DFT results

| crystal | space group | case | functional | remark | result |
|---|---|---|---|---|---|
| cubic diamond (carbon) | - | (C_i–Al_C) defect complex, most favourable atomic arrangement for each defect charge | DD-r²SCAN | the spin is unsure | defect relaxation volume in charge state -1 at EF = E_VBM 20.6 Å³; relaxation volume in charge state -1 with the Fermi level at the conduction band minimum 19.7 Å³; lower bound over defect orientations of the formation energy change per unit tensile biaxial strain in the (001) plane, charge -1, Fermi level at VBM -1274 meV/%; upper bound over defect orientations of the formation energy change per unit tensile biaxial strain in the (001) plane, charge -1, Fermi level at VBM -685 meV/%; strain sensitivity of the defect formation energy under [110] uniaxial tensile stress, signed minimum over orientations (q = -1, Fermi level at VBM) -697 meV/%; max ∂E_form/∂ε for [110] uniaxial stress, tension positive, maximum taken over orientations, charge state q = -1, εF = VBM -318 meV/% |
| bixbyite In2O3 | Ia-3 | C on O's site next to Sn on In's site, in its lowest form at each charge | hybrid DFT (HSE06) | not checked against measurements | Ω_rel at q = 0 3.4 Å³ |
| beta-gallium(III) oxide | C2/m | (V_O–Be_Ga) defect complex, most favourable atomic arrangement for each defect charge | hybrid DFT (HSE06) | not checked against measurements | defect relaxation volume in charge state +1 at EF = E_VBM -4.8 Å³; relaxation volume in charge state +1 with the Fermi level at the conduction band minimum 2.6 Å³; strain derivative of the defect formation energy, dE_f/dε, for biaxial tension in the (001) plane, q = +1, EF at the VBM 166 meV/%; strain derivative of the defect formation energy under uniaxial tension along [100], charge state +1, Fermi level at the VBM 73 meV/% |
| monoclinic ZrO2 | P21/c | Ta on Zr's site next to interstitial H, in its lowest form at each charge | DFT (r2SCAN) | the pair may not be bound; not checked against measurements | defect relaxation volume in charge state +2 at EF = E_VBM -5.1 Å³; relaxation volume in charge state +2 with the Fermi level at the conduction band minimum -4.9 Å³; strain derivative of the defect formation energy, dE_f/dε, for biaxial tension in the (001) plane, q = +2, EF at the VBM 63 meV/%; strain derivative of the defect formation energy under uniaxial tension along [100], charge state +2, Fermi level at the VBM 87 meV/% |